DFT results

Calculations on Sr6Ca6SnSi5 [P-6] with vdW-DF-C09 (remark: doubtful: it includes the strain energy of another functional's geometry) yield an energy of mixing from SrCaSn and SrCaSi in the P-62m structure of 4.611 meV/atom.